Simulation summary

CsCu$_{4}$Au$_{6}$ intermetallic (P4/mmm) / PBE / density ρ 11.87 g/cm3 / cohesion energy 3.07 eV atom⁻¹ / D(E$_{F}$) 0.28 per eV per atom
calcium zirconium nitride (CaZrN$_{2}$) (R$\bar{3}$m) / HSE06 / calculated E$_{g}$ (direct) 2.14 eV
GaSb, doped with 10^20.7 cm⁻³ Zn and 10^19.7 cm⁻³ Te, grown at 700 °C with anion share 0.78 / r2SCAN / acceptor level above the valence band maximum 0.0106 eV / log10 of the solid solubility limit in atoms/cm³ 20.84
NV⁻ in (+2, +2, −2)%-strained diamond / r2SCAN hyperfine tensor with core polarisation / a$_{iso}$(¹³C) at C1 135 MHz